{"formula": "Ta3La on amorphous Al2O3", "xc": "r²SCAN", "remark": "a learned potential made the glass; this method failed a lab check: effective work function on HfO₂", "eWF [eV]": 3.379}
{"formula": "crystalline Ta3ZrC4/a-HfO2, interfacial oxygen 4.5 nm⁻²", "xc": "r²SCAN", "remark": "a learned potential made the glass; this method failed its lab check", "eWF [eV]": 3.817}
{"formula": "crystalline Mo3Cd/a-ZrO2, interfacial oxygen 2 nm⁻²", "xc": "r²SCAN", "remark": "a learned potential made the glass; this method failed its lab check", "eWF [eV]": 3.961}
{"formula": "IrNi on amorphous ZrO2", "xc": "r²SCAN", "remark": "a learned potential made the glass; this method failed a lab check: effective work function on HfO₂", "eWF [eV]": 4.654}
{"formula": "Al3Sb/a-HfO2", "xc": "r²SCAN", "remark": "a learned potential made the glass; this method failed a lab check: effective work function on HfO₂", "eWF [eV]": 3.473}
{"formula": "largely disordered BaTa/a-Al2O3, interfacial oxygen 2 nm⁻²", "xc": "r²SCAN", "remark": "a learned potential made the glass; this method failed its lab check", "eWF [eV]": 3.165}
{"formula": "Ta3Pt/a-Al2O3", "xc": "r²SCAN", "remark": "a learned potential made the glass; this method failed a lab check: effective work function on HfO₂", "eWF [eV]": 3.986}
{"formula": "crystalline Mo3Ru/a-ZrO2, interfacial oxygen 7 nm⁻²", "xc": "r²SCAN", "remark": "a learned potential made the glass; this method failed its lab check", "eWF [eV]": 4.440}
{"formula": "largely disordered Ti3Ba on amorphous HfO2 with 4.5 O/nm² between them", "xc": "r²SCAN", "remark": "a learned potential made the glass; this method failed its lab check", "eWF [eV]": 3.383}
{"formula": "Ag3W/a-SiO2", "xc": "r²SCAN", "remark": "a learned potential made the glass", "eWF [eV]": 3.950, "vacuum WF of the gate electrode with the dielectric removed [eV]": 4.074, "unrelaxed work of adhesion [J/m2]": 0.235}
{"formula": "InPt on amorphous Al2O3", "xc": "r²SCAN", "remark": "a learned potential made the glass; this method failed a lab check: effective work function on HfO₂", "eWF [eV]": 4.261}
{"formula": "crystalline NbWC2/a-ZrO2, interfacial oxygen 4.5 nm⁻²", "xc": "r²SCAN", "remark": "a learned potential made the glass; this method failed its lab check", "eWF [eV]": 3.989}
{"formula": "V3Co on amorphous SiO2", "xc": "r²SCAN", "remark": "a learned potential made the glass", "eWF [eV]": 4.053, "vacuum WF of the gate electrode with the dielectric removed [eV]": 3.962, "unrelaxed work of adhesion [J/m2]": 2.339}
{"formula": "crystalline AlCu/a-HfO2", "xc": "r²SCAN", "remark": "a learned potential made the glass; this method failed its lab check", "eWF [eV]": 3.651}
{"formula": "largely disordered Ir3La/a-HfO2, interfacial oxygen 4.5 nm⁻²", "xc": "r²SCAN", "remark": "a learned potential made the glass; this method failed its lab check", "eWF [eV]": 4.378}
{"formula": "CaMo on amorphous HfSiO4", "xc": "r²SCAN", "remark": "a learned potential made the glass; this method failed a lab check: effective work function on HfO₂", "eWF [eV]": 3.842}